First-principles data

r2SCAN run on CaPdSi3 (space group I4mm) finished: magnetic moment = 0.00 μB/atom
r2SCAN run on Ge2TeI2 (space group R-3m, no. 166) finished: magnetic moment = 0.00 μB/atom
PBE0 run on Ra6LuAc(BO3)6 (space group R-3) finished: magnetic moment = 0.00 μB/atom
r2SCAN+rVV10 run on Au8MgK6 (space group Immm, no. 71) finished: magnetic moment = 0.00 μB/atom
r2SCAN run on Sc3CaO2N2 (space group R-3m, no. 166) finished: magnetic moment = 0.00 μB/atom
PBEsol run on La4InS3 (space group Pm-3m) finished: magnetic moment = 0.00 μB/atom
r2SCAN run on AlCu2Sr (space group P63/mmc, no. 194) finished: magnetic moment = 0.00 μB/atom
r2SCAN run on Cs3GaOS2 (space group P21/c) finished: magnetic moment = 0.00 μB/atom
r2SCAN+rVV10 run on Hf5Tl10O2F30 (space group P-1, no. 2) finished: magnetic moment = 0.00 μB/atom
r2SCAN+rVV10 run on InZnAgF6 (space group R3, no. 146) finished: magnetic moment = 0.00 μB/atom
r2SCAN run on ReMoSi2 (space group P21, no. 4) finished: magnetic moment = 0.00 μB/atom
r2SCAN+U run on Rb3Cu7O5 (space group P-62c) finished: magnetic moment = 0.00 μB/atom